Q: What does r2SCAN give for Ga<sub>2</sub>FeTa<sub>3</sub>Zr<sub>3</sub> [P-62m]?
A: The interband imaginary permittivity ε″ at 0.5 eV is 49, the interband imaginary permittivity ε″ at 0.75 eV is 40, the interband imaginary permittivity ε″ at 1 eV is 36, the interband imaginary permittivity ε″ at 1.25 eV is 23, the interband imaginary permittivity ε″ at 1.5 eV is 25 and the interband imaginary permittivity ε″ at 2 eV is 17.